Formula, Symmetry, Method, ΔE_f [eV/atom]
Fe₂CoPb, No. 216, PET-OMat-S (machine-learned potential), 0.37